When orthorhombic W3B (tungsten boride) [#62] (no spin) is calculated with DFT-r2SCAN, the bulk modulus is 327 GPa.
We ran r2SCAN+U on monoclinic Ag3CoF6 (silver cobalt fluoride) [#12] and found that its formation energy is -1.6 eV per atom.
When tetragonal calcium lanthanum sulphide [#122] is calculated with DFT-PBE, the magnetization M is 0.0 μB/atom.
We ran r2SCAN+U on LiNiSi2O6 [C2/c] and found that its magnetization M is 0.1 μB/atom.
Measurements on CrAs (MnP type, Pnma) find a band gap of 0 eV (a metal, no gap). We ran DFT-PBE on CrAs [P63/mmc] and found that its computed bandgap is 0.0 eV.
We ran DFT-r2SCAN on tetragonal LaIrAs (lanthanum iridium arsenide) [#109] and found that its formation energy is -1.2 eV per atom.
When Co(ClO2)Cl2 [Cmcm] is calculated with r2SCAN+U, the magnetization M is 0.0 μB/atom.
We ran r2SCAN+rVV10 on tetragonal AcZn2Si2 (actinium zinc silicide) [#139] and found that its G is 36 GPa and its Young's modulus E is 95 GPa.
We ran DFT-r2SCAN on MnFe(BO3)(CO3) [P2/c] and found that its cell volume per atom is 9 Å³/atom.
When monoclinic Li5Fe2Cr3O10 (lithium iron chromium oxide) [#12] is calculated with DFT-PBE, the largest atom-resolved magnetic moment is 3.61 μB, the μ_0M_s is 0.00 T and the magnetic energy difference ΔE = E_other − EFM (lowest-energy other order) is -152 meV per magnetic atom.
We ran DFT-r2SCAN on orthorhombic CsKCuP (cesium potassium copper phosphide) [#40] and found that its computed bandgap is 1.5 eV.
We ran DFT-PBE on tetragonal BaNdRu2O6 (barium neodymium ruthenium oxide) [#123] (remark: 4f moments left out) and found that its largest atom-resolved magnetic moment is 0.75 μB, its μ_0M_s is 0.00 T, its modulus of the electron spin polarization P(EF) is 0.0 % and its magnetic energy difference ΔE = E_other − EFM (lowest-energy other order) is -8 meV per magnetic atom.
We ran DFT-r2SCAN on orthorhombic TlCuTe (thallium copper telluride) [#62] and found that its cell volume per atom is 28 Å³/atom.
When orthorhombic Cs2Cd3Se4 (cesium cadmium selenide) [#72] is calculated with DFT-HSE06, the computed bandgap is 2.6 eV.
We ran DFT-r2SCAN on ZrMnGa5 [P4/mmm] and found that its formation energy is -0.3 eV per atom.
We ran r2SCAN+rVV10 on orthorhombic NiMnSe2 (nickel manganese selenide) [#51] and found that its cell volume per atom is 18 Å³/atom.
We ran DFT-HSE06 on orthorhombic KAgZnO2 (potassium silver zinc oxide) [#63] and found that its computed direct band gap is 2.22 eV, its density is 5.00 g/cm3 and its formation energy with respect to competing phases is 159 meV atom⁻¹.
When tetragonal LaIr2Be2 intermetallic [#139] is calculated with DFT-r2SCAN, the cell volume per atom is 17 Å³/atom.
When triclinic Co2F7 (cobalt fluoride) [#1] is calculated with r2SCANh, the magnetization M is 0.0 μB/atom.
When hexagonal LuMn6Ge4Si2 [#191] is calculated with DFT-PBEsol, the cell volume per atom is 13 Å³/atom.
We ran DFT-PBE on rhombohedral NaBeB6 (sodium beryllium boride) [#166] and found that its formation energy is 0.2 eV per atom.
We ran DFT-PBE on orthorhombic silicon(IV) sulfide [#43] and found that its computed direct band gap is 2.90 eV.
We ran DFT-r2SCAN on monoclinic OsNF2 [#9] and found that its cell volume per atom is 13 Å³/atom.
When Cr4Se3S [P2] is calculated with DFT-r2SCAN, the formation energy is -0.7 eV per atom.